{"compound": "NiAu2Zn3", "space_group": "P4/mmm", "system": "(110) surface, 8.5 Å film", "method": "GGA-PBEsol", "remark": "doubtful", "mean density of states in a window of roughly ±0.2 eV centred on EF [states/eV per atom]": 0.425}
{"compound": "tetragonal Al₃ZnPt₄(100) slab", "space_group": "I4/mmm", "system": "film 8.0 angstroms in thickness", "method": "GGA-PBEsol", "remark": "doubtful", "mean density of states in a window of roughly ±0.2 eV centred on EF [states/eV per atom]": 0.283}
{"compound": "HfTiCu3", "space_group": "P4/nmm", "system": "(100) surface, 6.3 Å film", "method": "HSE", "mean density of states in a window of roughly ±0.2 eV centred on EF [states/eV per atom]": 0.477}
{"compound": "trigonal La₃P₂S(112̄0) slab", "space_group": "P3̄m1", "system": "film 4.2 angstroms in thickness", "method": "GGA-PBEsol", "mean density of states in a window of roughly ±0.2 eV centred on EF [states/eV per atom]": 0.388}
{"compound": "V3Mo2Rh", "space_group": "P4/mmm", "system": "(110) surface, 4.3 Å film", "method": "WC", "mean density of states in a window of roughly ±0.2 eV centred on EF [states/eV per atom]": 1.382}
{"compound": "orthorhombic Sc₂SbS(001) slab", "space_group": "Pnma", "system": "film 6.5 angstroms in thickness", "method": "SCAN+rVV10", "mean density of states in a window of roughly ±0.2 eV centred on EF [states/eV per atom]": 1.248}
{"compound": "tetragonal TaSiTe", "space_group": "P4/nmm", "system": "two-dimensional structure, 1-layer", "method": "optB88-vdW", "mean density of states in a window of roughly ±0.2 eV centred on EF [states/eV per atom]": 0.428}
{"compound": "orthorhombic NiRh₂Cs₂S₄(110) slab", "space_group": "Fmmm", "system": "film 7.6 angstroms in thickness", "method": "DFT-LDA", "mean density of states in a window of roughly ±0.2 eV centred on EF [states/eV per atom]": 0.951, "spin polarization near the Fermi level [%]": 7.86, "maximum site-projected spin moment [μB]": 0.478}
{"compound": "tetragonal InAg₃Ca(100) slab", "space_group": "I4mm", "system": "film 10.3 angstroms in thickness", "method": "r2SCAN+SOC", "mean density of states in a window of roughly ±0.2 eV centred on EF [states/eV per atom]": 0.492}
{"compound": "tetragonal VHfGe(100) slab", "space_group": "P4/nmm", "system": "film 11.0 angstroms in thickness", "method": "GGA-PBEsol", "mean density of states in a window of roughly ±0.2 eV centred on EF [states/eV per atom]": 0.747}
{"compound": "tetragonal Rh₂Ir(001) slab", "space_group": "I4₁/amd", "system": "film 22.8 angstroms in thickness", "method": "WC", "mean density of states in a window of roughly ±0.2 eV centred on EF [states/eV per atom]": 1.318}
{"compound": "Sn2Se3Te", "space_group": "Pm", "system": "sheet, 1 layer", "method": "rVV10", "mean density of states in a window of roughly ±0.2 eV centred on EF [states/eV per atom]": 0.252}
{"compound": "SrAu5Zn", "space_group": "I-4m2", "system": "(100) surface, 10.7 Å film", "method": "r²SCAN", "remark": "doubtful", "mean density of states in a window of roughly ±0.2 eV centred on EF [states/eV per atom]": 0.292}
{"compound": "tetragonal Ru₃TaSi₂(110) slab", "space_group": "P4/mmm", "system": "film 8.2 angstroms in thickness", "method": "HSE", "mean density of states in a window of roughly ±0.2 eV centred on EF [states/eV per atom]": 0.361}
{"compound": "monoclinic In₂Ba₃Ge₄(001) slab", "space_group": "C2/m", "system": "film 17.4 angstroms in thickness", "method": "r²SCAN", "mean density of states in a window of roughly ±0.2 eV centred on EF [states/eV per atom]": 0.168}
{"compound": "Fe3Ir8", "system": "(100) film, about 8 Å thick ({510} on the underlying cubic axes), with Co for the outermost Ir", "method": "GGA-PBEsol", "mean density of states in a window of roughly ±0.2 eV centred on EF [states/eV per atom]": 1.290, "spin polarization near the Fermi level [%]": -3.27, "maximum site-projected spin moment [μB]": 2.694}
{"compound": "Pt3Te2", "space_group": "R32", "system": "(0001) surface, 10.6 Å film", "method": "HSE", "mean density of states in a window of roughly ±0.2 eV centred on EF [states/eV per atom]": 0.365}
{"compound": "monoclinic TiNi(001) slab", "space_group": "P2₁/m", "system": "film 13.9 angstroms in thickness", "method": "rMS-RPBEl", "mean density of states in a window of roughly ±0.2 eV centred on EF [states/eV per atom]": 0.640}
{"compound": "tetragonal Zn₃Zr₂Sc(101) slab", "space_group": "P4/mmm", "system": "film 12.4 angstroms in thickness", "method": "SG4", "mean density of states in a window of roughly ±0.2 eV centred on EF [states/eV per atom]": 0.931}
{"compound": "tetragonal In₄AgAu(101) slab", "space_group": "P4/mmm", "system": "film 15.1 angstroms in thickness", "method": "r2SCAN+SOC", "mean density of states in a window of roughly ±0.2 eV centred on EF [states/eV per atom]": 0.408}
{"compound": "tetragonal CuCo₂Ru(100) slab", "space_group": "I4̄m2", "system": "film 7.0 angstroms in thickness", "method": "rev-vdW-DF2", "mean density of states in a window of roughly ±0.2 eV centred on EF [states/eV per atom]": 1.440, "spin polarization near the Fermi level [%]": -33.30, "maximum site-projected spin moment [μB]": 1.812}
{"compound": "rhombohedral AlAuSr₂(112̄0) slab", "space_group": "R3m", "system": "film 6.7 angstroms in thickness", "method": "HSE", "mean density of states in a window of roughly ±0.2 eV centred on EF [states/eV per atom]": 0.701}
{"compound": "tetragonal Cu₃AuPd₂", "space_group": "P4/mmm", "method": "r²SCAN", "mean density of states in a window of roughly ±0.2 eV centred on EF [states/eV per atom]": 0.259}
{"compound": "tetragonal RuMo₂Ti₂", "space_group": "I4/mmm", "method": "WC", "mean density of states in a window of roughly ±0.2 eV centred on EF [states/eV per atom]": 0.496}